According to HSE03+SOC, Ga2Al3P3As2 [R3m] has a calculated band gap of 1.61 eV.
At the PBEsol+D3 level, MgGa2Te4 [P-42m] shows an energy of formation of -0.42 eV per atom.